DFT results

| Crystal | Space group | Functional | Remark | Magnetic moment [μB/atom] |
|---|---|---|---|---|
| BiMgSbO$_6$ | #102 | HSE06 | - | 0.00 |
| Ba$_2$AgWO$_6$ | #87 | r2SCAN+U | the magnetic order is undecided | 0.07 |
| Ni$_4$OF$_6$ | #127 | r2SCAN+U | - | 0.00 |
| TlBiS2 | R-3m | r2SCAN+rVV10 | - | 0.00 |
| KBa$_3$MgTa$_3$N$_8$ | #14 | r2SCAN | - | 0.00 |
| Eu$_2$Pa$_2$O$_7$ | #227 | r2SCAN | the magnetic order is undecided | 1.18 |
| EuAu$_2$In$_4$ | #62 | r2SCAN | the magnetic order is undecided | 0.00 |
| CdAl$_2$GeAs$_4$ | #121 | r2SCAN+rVV10 | - | 0.00 |
| Hf$_3$TaMo$_4$C$_8$ | #194 | r2SCAN | - | 0.00 |
| LaPd2 | P4/nmm | r2SCAN | - | 0.00 |
| NaNi2GaO6 | Pmm2 | r2SCAN+U+rVV10 | - | 0.00 |
| BaCu$_3$Al$_2$ | #63 | r2SCAN | - | 0.00 |
| TlTa$_6$S$_4$ | #14 | r2SCAN | - | 0.00 |
| Ta$_2$VC$_3$ | #12 | r2SCAN | - | 0.00 |
| Tc3Si | P42/n | PBEsol | - | 0.00 |
| PbCd$_5$O$_4$(BO$_3$)$_2$ | #62 | r2SCAN | - | 0.00 |
| TlGaO$_2$ | #46 | r2SCAN | - | 0.00 |
| HfMn$_{26}$Co$_{27}$ | #221 | r2SCAN | - | 1.97 |
| RaTm$_2$Se$_4$ | #62 | r2SCAN | 4f moments left out | 0.00 |
| Be$_5$Ge$_2$Si$_3$N$_{10}$ | #82 | r2SCAN | - | 0.00 |
| Mg3Cr2F12 | P21/c | r2SCAN | - | 0.00 |
| ScRh4Si2 | P42/mnm | PBEsol | - | 0.00 |
| AlPaS$_4$ | #141 | r2SCAN | - | 0.00 |
| CsCu3S4 | I-42m | r2SCAN+rVV10 | - | 0.00 |